compound & system & functional & remark & harmonic vibrational wavenumber ν̃ [cm-1] & harmonic frequency ω of the deuterated analog (D for H) [cm-1] \\
\hline
(101)-oriented alpha-cristobalite SiO$_2$ with 4.9 Q3 Si-OH surface sites per nm² & band of the Si-O stretch of OH bonded to Si (mixed with the motion of the slab's own bonds; one mode per cell) at the reacting site before the step O-HfCl3* + H2 → O-HfHCl2* + HCl (earlier: HfCl4 binds at O-H and loses Cl as HCl), A$_{cell}$ = 1.6 nm² & r²SCAN+rVV10 & such values missed their lab check in r2SCAN+rVV10 & 929 & 909 \\